DFT results

Within HSE06 on r²SCAN+rVV10 geometries, wurtzite GaN with Zr on 6.25% of the cation sites and compensating vacancies on 2.08% of the cation sites (stress-free, one quasi-random Ga44Zr3N48 cell, uniform polarization reversal through the layered hexagonal structure) is found to have a theoretical band gap (at the transition state) of 2.63 eV.